Calculated properties

Calculations on Si incorporated on the As sublattice (Si_As) in chalcopyrite AlAs2Ga (space group I-42d, #122) with a hydrogen-like model (on r2SCAN+rVV10's band mass) (remark: a hydrogen-like estimate) yield a Si acceptor level above the valence band maximum of 0.06 eV and a distance of the deepest charge transition level from the closer band edge of 0.06 eV.
Calculations on Si incorporated on the P sublattice (Si_P) in rhombohedral BeGaPSe (space group R3m, #160) with r2SCAN, against HSE06's band edges yield a Si acceptor level above the valence band maximum of 0.38 eV and a distance of the deepest charge transition level from the closer band edge of 0.38 eV.